Computed values

1. Pb4S2SeTe in C2, neutral Pb-on-Te antisite, 32-atom cell, from the pure elements: AM05 (remark: doubtful: it includes the strain energy of another functional's geometry) formation energy 2.41 eV
2. Au2CTi2 in No. 166, (10-11) face, 10.5 Å film: LDA near-Fermi-level density of states (DOS, window half-width ≈ 0.2 eV) 0.566 states/eV per atom
3. TaMoRh3Co3 in P-6m2, neutral Co-on-Rh antisite, 24-atom cell: HSE (remark: doubtful) net spin magnetization integrated over the cell 15.97 μB
4. Co5Rh4 in No. 139, (110) face, 10.8 Å film: rev-vdW-DF2 work function 5.17 eV
5. Ni3O8SbZn2 in No. 166, Au_{Zn} defect, 1 in 4: r²SCAN (remark: not the ground state) near-Fermi-level density of states (DOS, window half-width ≈ 0.4 eV) 0.260 states/eV per atom, spin polarisation in the vicinity of the Fermi level 89.21 %, net spin magnetization integrated over the cell 9 μB, largest local spin magnetic moment μ_spin 1.437 μB
6. GdVO4 in I41/amd, Cl substituting for O, 1 in 24: GGA-PBEsol a-axis length 7.241 Å, cell parameter along the c axis 6.355 Å, mean distance between the dopant and the closest atom 2.181 Å, relative variation of the volume per atom 2.512 %
7. C2Y in No. 12, v_{C}^0 defect (next to 2 C), 24-atom cell: GGA-PBEsol near-Fermi-level density of states (DOS, window half-width ≈ 0.4 eV) 0.184 states/eV per atom
8. Ir5Nb4V in No. 123, (101) face, 11.2 Å film: GGA-PBEsol near-Fermi-level density of states (DOS, window half-width ≈ 0.2 eV) 0.884 states/eV per atom